low-density non-crystalline InGaZnO4 (mass density 5.53 g/cm³), O atom (bonded to 1 In and 2 Ga at 1.85 to 2.20 Å), defect-free, quenched sample 3 | LAK on r²SCAN geometries (remark: such values missed their lab check; a learned potential made the glass) | quadrupole coupling C_Q of ¹⁷O: 5.16 MHz